Calculated properties

According to detailed balance with unit sticking on optB88-vdW//rev-vdW-DF2, CH3C(CH2)CH3 adsorbed on the Si-terminated (10-11) surface of hexagonal MoSi2 (remark: the same calculation in rev-vdW-DF2 missed its lab check on binding energies) has a log10(kd/s⁻¹) for desorption at 200 °C of 4.7, a log10(kd/s⁻¹) for desorption at 300 °C of 7.0 and a log10(kd/s⁻¹) for desorption at 400 °C of 8.6.
At the detailed balance with unit sticking on optB88-vdW//rev-vdW-DF2 level, Al/Sc-terminated Al3Sc(111) with adsorbed AlHBr2 (remark: the same calculation in rev-vdW-DF2 missed its lab check on binding energies; some starts fell apart, so it may be short-lived) shows a log10(kd/s⁻¹) for desorption at 200 °C of -3.4, a log10(kd/s⁻¹) for desorption at 300 °C of 0.0 and a log10(kd/s⁻¹) for desorption at 400 °C of 2.4.
At the detailed balance with unit sticking on r²SCAN+rVV10//rev-vdW-DF2 level, AlH2Br* on Al-terminated Al3Ti(110) (remark: the same calculation in rev-vdW-DF2 missed its lab check on binding energies) shows a log10(kd/s⁻¹) for desorption at 200 °C of -5.4, a log10(kd/s⁻¹) for desorption at 300 °C of -1.5 and a log10(kd/s⁻¹) for desorption at 400 °C of 1.2.
According to detailed balance with unit sticking on rev-vdW-DF2, Ti(N(CH3)2)4 adsorbed on Si/Ti-terminated C54-TiSi2(131) (axes a < b < c) (remark: this method missed its lab check on binding energies; some starts fell apart, so it may be short-lived) has a log10(kd/s⁻¹) for desorption at 200 °C of -4.7, a log10(kd/s⁻¹) for desorption at 300 °C of 0.3 and a log10(kd/s⁻¹) for desorption at 400 °C of 3.8.